Calculated properties

crystal & space group & functional & result \\
\hline
Sc2BiS & R-3m & r²SCAN & density 6.26 g/cm³; energy above competing phases 94 meV/atom; cohesive energy 4.72 eV/atom; states at Fermi level 0.52 per eV per atom \\
Mn3Cr3O8 & C2/m & r²SCAN+U & density 4.90 g/cm³; energy above competing phases 10 meV/atom \\
Ti2ZnC MAX phase & - & r²SCAN & density 5.25 g/cm³; energy above competing phases 62 meV/atom; cohesive energy 5.23 eV/atom; states at Fermi level 0.51 per eV per atom \\
sulvanite copper niobium selenide & P-43m & r²SCAN+rVV10 & density 5.63 g/cm³; energy above competing phases -72 meV/atom; cohesive energy 4.32 eV/atom \\
Dy3P2Se & P-3m1 & r²SCAN & density 7.55 g/cm³; energy above competing phases -7 meV/atom; states at Fermi level 0.20 per eV per atom \\
K2Cu3Ge4SiO14 & P-1 & r²SCAN+U & density 4.24 g/cm³; energy above competing phases 49 meV/atom \\
Pt5ZnAl2 & Cmmm & r²SCAN & density 15.61 g/cm³; energy above competing phases 3 meV/atom; states at Fermi level 0.15 per eV per atom \\
BiCo2O6 & P-31m & r²SCAN+U & density 7.65 g/cm³; energy above competing phases 99 meV/atom; states at Fermi level 0.58 per eV per atom \\
SnSiO4 & I-4 & r²SCAN & density 3.28 g/cm³; energy above competing phases 238 meV/atom; cohesive energy 5.42 eV/atom \\
Al2GeTe & I-42d & r²SCAN+rVV10 & density 3.98 g/cm³; energy above competing phases -1 meV/atom; cohesive energy 3.76 eV/atom \\
Na2Mg3F8 & C2/m & r²SCAN+rVV10 & density 2.83 g/cm³; energy above competing phases 49 meV/atom; cohesive energy 4.71 eV/atom \\
Ni2MnTe3 & P21/m & r²SCAN+rVV10 & density 6.98 g/cm³; energy above competing phases 49 meV/atom; cohesive energy 3.75 eV/atom; states at Fermi level 0.62 per eV per atom \\
SrSn3O2F10 & C2/m & r²SCAN & density 4.81 g/cm³; energy above competing phases -35 meV/atom; cohesive energy 4.50 eV/atom \\
Mg4Sb2O9 & P-3c1 & r²SCAN & density 4.98 g/cm³; energy above competing phases -13 meV/atom; cohesive energy 4.87 eV/atom \\
Y5Cu2Te2 & Cmce & r²SCAN+rVV10 & density 5.93 g/cm³; energy above competing phases 28 meV/atom; cohesive energy 4.68 eV/atom; states at Fermi level 0.67 per eV per atom \\
HfTeO5 & C2/c & r²SCAN+rVV10 & density 7.38 g/cm³; energy above competing phases -11 meV/atom; cohesive energy 5.60 eV/atom \\